Computed values

Q: What does r²SCAN+U, with Sm³⁺ and U = 5 eV give for NdSm2Ta3O12 (C2/c) (U: 5, valence: 3, element: Sm) (remark: with that U on Sm alone)?
A: The r2SCAN+U bandgap with 4f electrons treated as valence is 3.26 eV.